optB86b-vdW on r2SCAN geometries run on tungsten carbide (P-6m2), indium impurity atoms dissolved, chemical potentials bounded by the elemental phases or spontaneous vacancy formation, competing compounds not considered (remark: the same calculation in r2SCAN missed its lab check) finished: equilibrium activation energy of diffusion by W vacancies, from its most stable site (W-rich) = 9.80 eV, equilibrium activation energy of diffusion by W vacancies, from its most stable site (C-rich) = 9.31 eV